crystal  system  theory  remark  activation free energy at 25 °C (largest rise from the reactants or any earlier minimum) [kJ/mol]
SiH(OH)2-SiH3 + ClO⁻ reaction in water (Si–Si bond oxidation, silicon cluster model)  3 extra explicit H2O, [etchant] = 1 M, one-step oxidation, not the lowest path found  ωB97M-V/SMD//B3LYP-D4  this method missed its lab check; rough, as a constrained structure stands in for a saddle; only the oxidant's O transfer was searched, and its Cl transfer may be much faster  44.1